Computed values

Formula & System & Functional & Remark & Bader charge of Ti (ground state) [e] & Bader charge of Ti (with the core hole, counting its charge) [e] \\
\hline
hydroxylated anatase TiO$_{2}$(001) slab with 4.7 terminally bound OH per nm² of surface & surface Ti atom (bonded to 5 O, and to N of the adsorbate; 1.6 Å below the adsorbate-free surface's top heavy atom) beside intact adsorbed NH3, adsorbate coverage of 0.78 per nm² & r2SCAN on r2SCAN+rVV10 geometries & the real surface's full reconstruction is left out; at best metastable, as a reacted form is lower & 2.31 & 2.11 \\